First-principles data

With DFT-PBEsol, we obtain for Ca6MgCd3InGa (I4mm, tetragonal) a formation energy of -0.35 eV per atom.